Within PET-OMat-S (machine-learned potential), NiCo2SiGe (P-6m2) (remark: without LO-TO splitting) is found to have a maximum zone-center phonon frequency (no LO-TO splitting) of 457 cm⁻¹.
Within MACE-MPA-0 (machine-learned potential), rhombohedral Al3Ga2As4Sb (#160) (remark: without LO-TO splitting) is found to have a maximum zone-center phonon frequency (no LO-TO splitting) of 332 cm⁻¹.